NbRu2Cu [Fm-3m] / AM05+SOC / volume 13.9 Å³ per atom